First-principles data

Compound & System & Theory & Remark & Ta 4f7/2 binding energy (referenced to the Fermi level, calibrated to one measured line) [eV] \\
\hline
bare cubic TaN(100), distorted & surface Ta atom (bonded to 5 N, and to C of the adsorbate; 0.5 Å below the adsorbate-free surface's top heavy atom; one of 2 alike) beside intact adsorbed pyrrole, coverage 0.65 per nm² & PBEsol ΔSCF on r²SCAN+rVV10 geometries & its lab check passed, but had no case like this; the thin slab distorts; the surface is metastable, as it has a lower form; the slab is probably too thin, so it may be 0.4 eV off; its calibration, in a metal, may not carry over & 23.54 \\